Simulation summary

We ran harmonic transition-state theory on optB88-vdW//rev-vdW-DF2 on Si2H6* → SiH3SiH2* + H* on Ni-precovered, Si-terminated NiSi2(111) (15.6 Ni/nm²) (periodic surface cell of 1.15 square nanometres) (remark: the same calculation in rev-vdW-DF2 missed its lab check on clean surfaces' barriers; the surface itself rearranges; an adsorbate has partly split) and found that its log10 of the forward rate constant in s⁻¹ (200 °C) is 7.6, its log10 of the forward rate constant in s⁻¹ (300 °C) is 8.7 and its log10 of the forward rate constant in s⁻¹ (400 °C) is 9.4.

We ran LAK ΔSCF on r2SCAN geometries on an O atom (of a hydroxyl; neighbours In at 2.15 Å (which has 5 O), In at 2.17 Å (5 O), In at 2.52 Å (6 O); H at 0.989 Å; 0.99 Å from the defect) at an O vacancy holding two H (charge +2; as one H on metal and a hydroxyl; the missing O was bonded to 4 In; nearest metals In at 2.0 Å, In at 2.3 Å, In at 2.4 Å, In at 2.9 Å and In at 4.0 Å) in amorphous In2O3 (remark: a learned potential made the glass; without the cell's charged background, about 0.2 eV higher per unit of positive charge) and found that its core-level O 1s binding-energy shift (relative to its element's mean in the defect-free film) is 1.63 eV.

We ran r²SCAN on an O atom (bonded to 1 In and 3 Zn; to 2 In and 2 Zn without the defect; 3.66 Å from the defect) at an O vacancy holding one H (charge -1; as H on metal; the missing O was bonded to 3 In; nearest metals In at 1.7 Å, In at 2.3 Å, In at 2.5 Å, In at 3.0 Å and In at 3.0 Å) in amorphous In-Zn oxide (In:Zn = 2:1) (remark: such values missed their lab check; a learned potential made the glass; the structure isn't a minimum in HSE06; it may ionize in a larger cell; metals trap two of the electrons, and in HSE06 such forms are almost never as stable as charge +1) and found that its quadrupole coupling C_Q of ¹⁷O is 3.99 MHz and its field-gradient asymmetry η is 0.49.

We ran ωB97X-D3(BJ) on the reaction of RhCl(PF3)2 with H2O2 to form Rh(OOH)(PF3)2 and HCl in the gas phase and found that its Rh-Cl distance (reacting bond in the first reactant) is 2.26 Å, its Rh-Cl Mayer bond order (reacting bond in the first reactant) is 0.86, its Hirshfeld charge on the Rh in the first reactant is 0.13 e, its H-O distance (reacting bond in the second reactant) is 0.97 Å and its H-O Mayer bond order (reacting bond in the second reactant) is 0.98.

When a nitrogen substitutional on oxygen complexed with an aluminum vacancy in θ-Al2O3 (space group #12) (charge +1, spin 1/2, on the Al site with 4 O at a mean 1.77 Å and the O site with 3 Al at a mean 1.83 Å, about C1 symmetry, nucleus: O with 3 Al at 1.76 to 1.89 Å, 2.48 Å from the atom with the most spin) is calculated with PBEsol on HSE06 geometries, the isotropic ¹⁷O hyperfine coupling a is -5.26 MHz, the axial ¹⁷O hyperfine coupling b (A∥ = a + 2b) is -2.35 MHz, the quadrupole coupling eQVzz/h of ¹⁷O is 2.57 MHz and the net spin on the atom (in its Voronoi cell) is 0.013 electrons.

When Cd on Si's site in alpha-quartz SiO2 (space group P3221) (charge +1, spin 3/2, about C1 symmetry, nucleus: O with 1 Si at 1.59 Å and 1 Cd at 2.02 Å, 2.58 Å from the atom with the most spin) is calculated with r2SCAN on HSE06 geometries (remark: a lower, rearranged state exists; in a test radical the isotropic part was over 25% off the all-electron value), the isotropic ¹⁷O hyperfine coupling a is -17.3 MHz and the axial ¹⁷O hyperfine coupling b (A∥ = a + 2b) is -5.18 MHz.

When an O atom (neighbours Ga at 1.84 Å (which has 4 O), In at 2.23 Å (4 O), Zn at 2.35 Å (5 O), In at 2.40 Å (6 O); 5.22 Å from the defect) at an O vacancy holding one H (charge 0; as H on metal; the missing O was bonded to 3 In; nearest metals In at 2.0 Å, In at 2.2 Å, In at 2.3 Å, Zn at 3.1 Å and In at 3.1 Å) in InGaZnO4 (amorphous) is calculated with r²SCAN (remark: a learned potential made the glass; the structure isn't a minimum in HSE06; it may ionize in a larger cell; this form is never the stable one in HSE06), the net s spin on the atom (in its PAW sphere) is 0.005 electrons and the net p spin on the atom (in its PAW sphere) is 0.038 electrons.

When a copper substitutional on zinc complexed with an indium substitutional on zinc in ZnO (charge +1, spin 1/2, about C1 symmetry, nucleus: Cu with 4 O at 1.91 to 2.14 Å, part of the defect and with the most spin) is calculated with r2SCAN on HSE06 geometries (remark: transition-metal guests' couplings missed their lab check; the orbital term is left out, and may be large), the axial ⁶³Cu hyperfine coupling b (A∥ = a + 2b) is -240 MHz.

We ran HSE06 on r2SCAN geometries on an O atom (bonded to 1 In and 2 Zn; 3.83 Å from the defect) at an O vacancy (charge 0; the missing O was bonded to 1 In and 3 Zn; nearest metals In at 1.8 Å, Zn at 1.9 Å, Zn at 2.1 Å, Zn at 2.7 Å and Zn at 3.7 Å) in amorphous In-Ga-Zn-O (In:Ga:Zn = 5:1:6) (remark: such values missed their lab check; a learned potential made the glass) and found that its quadrupole coupling C_Q of ¹⁷O is 4.22 MHz.

We ran harmonic transition-state theory on r2SCAN+rVV10//rev-vdW-DF2 on the reaction CH3OH* → CH3O* + H* on Ru(0001) precovered with 2.9 CH2CHCH2 per nm² (1.02 nm² cell) (remark: the same calculation in rev-vdW-DF2 missed its lab check on clean surfaces' barriers) and found that its log10 of the forward rate constant in s⁻¹ (200 °C) is 7.8, its log10 of the forward rate constant in s⁻¹ (300 °C) is 8.4, its log10 of the forward rate constant in s⁻¹ (400 °C) is 8.8 and its log10 of the backward rate constant in s⁻¹ (300 °C, per site at unit coverages) is 1.0.

We ran r²SCAN on an O atom (bonded to 2 Ga and 1 Zn; 3.21 Å from the defect) at an O vacancy with one H 2.5 Å away (charge -1; as H on metal; the missing O was bonded to 1 Ga and 2 Zn; the metals nearest to the vacant site are Ga at 1.6 Å, Zn at 1.7 Å, Zn at 2.2 Å, Ga at 2.9 Å and Ga at 3.3 Å) in Ga-Zn-O in the amorphous phase (Ga:Zn at. ratio 1:1) (remark: such values missed their lab check; a learned potential made the glass; metals trap two of the electrons) and found that its quadrupole coupling C_Q of ¹⁷O is -3.38 MHz and its field-gradient asymmetry η is 0.82.

When perovskite (CaTiO3)_8 containing 4 Ca-site La and 4 Ti-site Sc (one SQS supercell relaxed to zero stress, P1 symmetry, pseudocubic a ≤ b ≤ c) is calculated with DFT-LDA (remark: not checked against measurements; the perovskite cell's tilts and polarity may come from its cation order), the mean bond angle at the anions that join octahedra is 151.7 degrees and the largest deviation of a cell angle from 90° is 1.0 degrees.

When an In atom (bonded to 6 O at 2.09 to 2.41 Å; 3.0 Å from the defect's centre; 2.0 Å into the amorphous InGa3Zn2O8 from the interface) at a Ga vacancy with added H (charge -2; 3.0 Å into the amorphous InGa3Zn2O8 from the interface) in a stack of a-HfO2/a-InGa3Zn2O8 stack is calculated with HSE (remark: one small model of the interface; includes a wider rearrangement of the stack; an unsure alignment), the intrinsic-atomic-orbital (IAO) charge of In (ground state) is 1.14 e.

We ran HSE06-D3(BJ)//r2SCAN+rVV10 on the reaction Ga* + 3 F* + 3 CF3COOH(g) → Ga vacancy + Ga(CF3COO)3(g) + 3 HF(g) at a top Ga atom (originally bonded to 3 F and 2 O) on fluorinated beta-Ga2O3(010), 11.6 F/nm² (in-plane supercell area: 1.37 nm2) (remark: r2SCAN+rVV10 missed its lab check on which materials etch; the surface is metastable, as it has a lower form) and found that its overall reaction energy per atom removed is 3.92 eV.

When interstitial F atom at the As-type core of a perfect 60-degree dislocation in GaAs (space group #216) (Burgers vector 1/2⟨110⟩, line along ⟨110⟩, glide plane (111), core structure: glide set, with a 5/7 ring and a single period, one defect per 16.0 Å of line) is calculated with r²SCAN (remark: not checked against measurements; includes the potential of a charged line, which depends on the cell), the transition level above the bulk valence band (+1/-1, at the core) is 0.59 eV.

When an O atom (bonded to 3 In and 1 Ga; 2.88 Å from the defect) at an O vacancy holding one H (charge -1; as H on metal; the missing O was bonded to 2 In and 2 Zn; nearest metals Zn at 1.9 Å, In at 2.2 Å, In at 2.3 Å, Zn at 2.3 Å and Zn at 3.0 Å) in amorphous In-Ga-Zn-O (In:Ga:Zn = 3:1:1) is calculated with r²SCAN (remark: such values missed their lab check; a learned potential made the glass; it may ionize in a larger cell; metals trap two of the electrons, and in HSE06 such forms are almost never as stable as charge +1), the quadrupole coupling C_Q of ¹⁷O is -1.55 MHz and the field-gradient asymmetry η is 0.46.

When SiH2I2* → SiH2I* + I* on Si-terminated tetragonal MoSi2(112) with 5.6 I/nm² preadsorbed (periodic surface cell of 1.24 square nanometres) is calculated with harmonic transition-state theory on RPBE//rev-vdW-DF2 (remark: the barrier may be far too high, as the path may not begin at the reactant's lowest pose; the surface itself rearranges; the layer rearranges into a higher form than its reference, and a lower one may exist; the search may have missed a lower arrangement of the layer), the log10 of the reaction probability per collision from the gas (300 °C, if the layer doesn't block it) is -28.7.

When a Ga atom (neighbours O at 1.83, 1.83 and 1.84 Å; nearest metal Zn at 2.91 Å; 1.91 Å from the defect) at an O vacancy (charge +1; the missing O was bonded to 3 Ga and 1 Zn; nearest metals Ga at 1.7 Å, Ga at 1.9 Å, Ga at 2.3 Å, Zn at 2.4 Å and Ga at 3.1 Å) in Ga-Zn-O in the amorphous phase (Ga:Zn at. ratio 1:2) is calculated with HSE06 on r2SCAN geometries (remark: not checked against measurements; a learned potential made the glass; this method's Ga and In couplings were 30 to 70% too small in two measured radicals; the isotropic part lacks core polarization; this form is never the stable one in HSE06), the isotropic ⁶⁹Ga hyperfine coupling is 398 MHz, the principal ⁶⁹Ga hyperfine value (smallest in size) is 357 MHz, the principal ⁶⁹Ga hyperfine value (middle in size) is 357 MHz and the principal ⁶⁹Ga hyperfine value (largest in size) is 481 MHz.

When gaseous IrCl2(OH) (name: dichloro(hydroxo)iridium) is calculated with G0W0@ωB97X-D3(BJ)//ωB97X-D3(BJ) (remark: not checked against measurements; a ground state's spin is unsure), the binding energy of occupied level 13 (counted from the highest, with levels of like energy grouped) is 32.0 eV.

When SiH2Cl2/Si-terminated NbSi2(10-12) with an Nb precoverage of 16.9 nm⁻² (periodic surface cell of 1.53 square nanometres) is calculated with rev-vdW-DF2 (remark: this method missed its lab check on clean surfaces; the surface itself rearranges; an adsorbed state may be short-lived; it may split as it lands; the layer has a lower arrangement that the search missed; the layer is metastable), the adsorption energy (negative if bound) is -3.17 eV.

When Cd on Ga's site next to Sn on Ga's site in wurtzite GaN (space group P63mc) (charge +1, spin 1/2, about Cs symmetry, nucleus: Ga with 4 N at 1.94 to 1.95 Å, 4.35 Å from the atom with the most spin, mean of 2 alike) is calculated with HSE (remark: the isotropic part lacks core polarization), the principal ⁶⁹Ga hyperfine value (smallest in size) is -11.3 MHz, the principal ⁶⁹Ga hyperfine value (middle in size) is -13.7 MHz and the principal ⁶⁹Ga hyperfine value (largest in size) is -14.0 MHz.

We ran HSE on an N vacancy near the interface of SiO2 on Si3N4 (model 2) (2.2 Å from interface 2 in a-Si3N4, coordinated by 3 Si) (remark: one site in one model; a metastable level; this method missed its lab check) and found that its vertical level above valence band of amorphous Si3N4 (charge 0 to -1) is 3.64 eV, its relaxation energy after the vertical transition (charge 0 to -1) is 1.04 eV, its vertical level above valence band of amorphous Si3N4 (charge -1 to 0) is 1.60 eV, its relaxation energy after the vertical transition (charge -1 to 0) is 0.99 eV and its mass-weighted displacement ΔQ between the charge states (0/-1) is 1.7 amu^½ Å.

We ran rev-vdW-DF2 on outward diffusion of O at the Al/Co-terminated CoAl(110) surface (the most weakly bound atom of an adsorbed layer of 10.3 O atoms/nm² (7 per cell), with the others left on the surface, from its most stable site 2.15 to 4.3 Å deep to that up to 2.15 Å deep) (remark: not checked against measurements; magnetic, but relaxed without spin; not the effective barrier, as the route passes a lower minimum that would trap the atom) and found that its energy of the saddle point relative to the starting site (without zero-point energy) is 0.14 eV.

When a free-standing (001) slab of monoclinic (P21/c) ZrO2 with 6 cation layers ((2×1) surface supercell, unpassivated, 1 Nb_Zr + 1 N_O per 54 Å², dopants in the subsurface (second) cation layer) is calculated with r2SCAN+rVV10 (remark: not checked against measurements; the k-mesh can miss a band edge), the ionisation energy (face near the dopants) is 8.01 eV, the ionisation energy (far face) is 7.86 eV, the electron affinity (face near the dopants) is 4.23 eV, the electron affinity (far face) is 4.08 eV and the calculated band gap (counting any surface states) is 3.77 eV.

When CH3O on N(CH3)2/Mo(321) at a precoverage of 3.6 N(CH3)2/nm² (periodic surface cell of 1.11 square nanometres) is calculated with r2SCAN+rVV10//rev-vdW-DF2 (remark: the same calculation in rev-vdW-DF2 missed its lab check on clean surfaces), the formation energy (against CH4(g), H2O(g) and H2(g)) is -0.31 eV and the change in adsorption energy from the clean surface (positive if weaker) is 0.58 eV.

We ran r2SCAN ΔSCF on r2SCAN+rVV10 geometries on a C atom (in CO; bonded to O, and to 3 Ti of the surface) of the adsorbed product of the step CoCp(CO)2 → Co(C5H5)(CO)* + CO* on bare Ti(0001) (coverage 0.84 per nm²) (remark: its lab check passed, but had no case like this; the product may have lower forms) and found that its core-level C 1s binding energy (from the Fermi level, calibrated to one measured line) is 283.58 eV.

We ran r2SCAN-D4//ωB97X-D3(BJ) on the metathesis reaction SiHCl(CH2CH3)2 + Zn(C2H5)2 → SiH(CH2CH3)3 + Zn(C2H5)Cl in the gas phase (remark: not checked against measurements) and found that its activation enthalpy at 298 K (from separated reactants, singlet path) is 90.2 kJ/mol.

We ran ωB97X-D3(BJ) on an intermediate of the gas-phase ligand exchange Hf(N(CH3)2)4 + Al(CH3)2Cl → Hf(N(CH3)2)3Cl + Al(N(CH3)2)(CH3)2 (in the singlet state, with the new bonds and those yet to be cleaved) and found that its Al-N distance (bond that the reaction forms) is 1.93 Å and its Al-N Mayer bond order (bond that the reaction forms) is 0.59.

We ran binary-encounter-Bethe (BEB) theory on Hartree-Fock orbitals with an ωB97M-V threshold on gaseous Si(NH2)(NMe2)3 (name: aminotris(dimethylamino)silane) (remark: this method missed its lab check) and found that its peak total electron-impact ionization cross section is 28.4 Å².

When the reaction Ir(MeCp)(cod)* + H* → Ir(cod)* + MeCpH* on Ir(211) (MeCpH: 1-methylcyclopentadiene, cod: 1,5-cyclooctadiene) is calculated with harmonic transition-state theory on rev-vdW-DF2 (remark: this method missed its lab check on barriers; an adsorbate's ring lies on the surface, and has nearly left its metal; a much lower path may exist), the log10 of the forward rate constant in s⁻¹ (200 °C, per site at unit coverages) is -2.0, the log10 of the forward rate constant in s⁻¹ (300 °C, per site at unit coverages) is 0.8 and the log10 of the forward rate constant in s⁻¹ (400 °C, per site at unit coverages) is 2.7.

We ran HSE on an yttrium substitutional on hafnium complexed with a hydrogen interstitial defect in HfO2 (space group #29) (charge +1, spin 1/2, about C1 symmetry, nucleus: Y with 8 O at 2.14 to 3.06 Å and 1 H at 2.75 Å, part of the defect, 2.39 Å from the atom with the most spin) (remark: the electron may be partly the host's own; the isotropic part lacks core polarization) and found that its principal ⁸⁹Y hyperfine value (smallest in size) is 0.21 MHz, its principal ⁸⁹Y hyperfine value (middle in size) is 1.81 MHz and its principal ⁸⁹Y hyperfine value (largest in size) is 1.89 MHz.

When randomly distributed Al vacancies in Ni3Al (space group #221) (5.8 per 100 lattice sites, i.e. 23% of the Al sublattice, ferromagnetic initialization) is calculated with GGA-PBEsol, the typical distance from Al to the nearest Al is 3.44 Å, the typical distance from Al to the nearest Ni is 2.44 Å and the typical distance from Ni to the nearest Ni is 2.42 Å.